r2SCAN run on LaPtCuSn2 in I-4m2 finished: nearest-neighbour Cu–Sn distance = 2.62 Å, nearest-neighbour Pt–Sn distance = 2.62 Å, nearest-neighbour La–Sn distance = 3.52 Å
r2SCAN run on Zn2Si2SbAs3 in C2, No. 5, Sb-121 Mossbauer data finished: Sb Mössbauer shift δ (w.r.t. InSb) = 0.81 mm/s, Sb quadrupole coupling constant = 10.79 mm/s, Vzz at the Sb nucleus = -24.6 ×10²¹ V/m², electric field gradient asymmetry η at the antimony nucleus = 0.76
r2SCAN+rVV10 run on CsAmI3 in Cmcm, No. 63 finished: E_form = -1.71 eV/atom
r2SCAN run on Zr2PdAl3 in R-3m, No. 166 finished: reflectivity at 450 nm = 48 %, reflectivity at 550 nm = 51 %, reflectivity at 633 nm = 54 %, reflectivity at 650 nm = 55 %